Computed values

crystal; symmetry; case; theory; remark; result
barium magnesium fluoride (Ba2MgF6); No. 164; (10-10) facet, slab thickness = 5.0 Å; PBEsol; -; ionization potential 5.51 eV
CsClF6; No. 166; -; SG4; doubtful: it includes the strain energy of another functional's geometry; formation enthalpy -1.24 eV per atom
ordered In0.5Ga1.5NSb; No. 8; (010) facet, slab thickness = 7.6 Å; r²SCAN; -; ionization potential 4.99 eV
Fe; -; film with its surfaces parallel to the (0001) planes, t ≈ 8 Å, outermost Fe atoms replaced with Ni; LDA; -; "DOS near EF (about ±0.2 eV) 1.228 states/eV per atom; near-EF spin polarization -3.90 %; highest spin magnetic moment among all atomic sites 2.049 μB"